formula & system & theory & remark & result \\
\hline
SiO2/strained-Si0.5Ge0.5(001) (in-plane lattice constant of Si) & Si atom (bonded to 1 O at 1.67 Å, 1 Si at 2.38 Å and 1 Ge at 2.43 Å; 1.4 Å from the defect's centre; 0.6 Å into the Si0.5Ge0.5 from the interface) at an O vacancy (charge 0; 0.2 Å into the Si0.5Ge0.5 from the interface) in a stack & PBEsol ΔSCF on HSE06 geometries & atoms' shifts narrowly missed their lab check; one small model of the interface; the alloy is an ordered stand-in; the frozen core made Si's shifts 12% too large in test molecules & core-level Si 2p binding-energy shift (relative to the same atom without the defect) -0.64 eV; initial-state part of the Si 2p shift (relative to the same atom without the defect) -0.10 eV; final-state (screening) part of the Si 2p shift (relative to the same atom without the defect) -0.54 eV \\
SiO2 on 4H-SiC(11-20) & Si atom (bonded to 3 C at 1.87 to 1.93 Å and 1 Si at 2.44 Å; 2.1 Å from the defect's centre; 0.7 Å into the 4H-SiC from the interface) at an O vacancy with added H (charge +1; 0.7 Å into the amorphous SiO2 from the interface) in a stack & HSE06 ΔSCF & atoms' shifts narrowly missed their lab check; one small model of the interface; the passivant doesn't stay bonded at the defect; the frozen core made Si's shifts 12% too large in test molecules & core-level Si 2p binding-energy shift (relative to the same atom without the defect) 0.14 eV \\